DFT results

| Compound | Symmetry | System | Theory | Calculated bandgap [eV] | experimental value |
|---|---|---|---|---|---|
| IrRhPd | P-3m1 | - | DFT-PBEsol | 0.0 | - |
| CaMnRuSi2 | I-4m2 | (1 0 0) face, t_film = 4.0 Å | HISS | 0.0 | - |
| Y3CuZn2 | P4/mmm | - | HISS | 0.0 | - |
| TaWS4 | Pmmn | sheet, 1 layer | HSE06+D3(BJ) | 0.0 | - |
| In2Ga2P3As | Cm | - | DFT-HSE06 | 1.2 | - |
| Cu7Al | R-3m | (11-20) face, t_film = 6.4 Å | SOGGA | 0.0 | - |
| CuAl5 | P4/mmm | (1 0 1) face, t_film = 8.2 Å | DFT-HSE06 | 0.0 | - |
| MnFe2Ni2 | P4/mmm | (1 1 0) face, t_film = 3.5 Å | DFT-r2SCAN | 0.0 | - |
| Y5Ru4Ni | P4/mmm | (1 0 1) face, t_film = 6.6 Å | r²SCAN+rVV10 | 0.0 | - |
| LuWO4 | P2/c | - | DFT-HSE06 | 0.0 | - |
| MgCe | Pm-3m | (110) surface, 8.0 Å film | DFT-PBEsol | 0.0 | bulk MgCe (CsCl type, Pm-3m): band gap 0 eV (a metal, no gap) |
| MgY2S3 | I4/mmm | - | HSE03 | 0.0 | - |